DFT results

Within LAK, C14 YOs2 (remark: not checked against measurements; the lattice has imaginary phonons at 295 K in one or more functionals) is found to have a ρ₀λ product along a (constant mean free path approximation) of 12.7 ×10⁻¹⁶ Ω m², a ρ₀λ product along c (constant mean free path approximation) of 8.03 ×10⁻¹⁶ Ω m² and an orientation-averaged ρ₀λ figure of merit in the constant-mean-free-path approximation of 10.6 ×10⁻¹⁶ Ω m².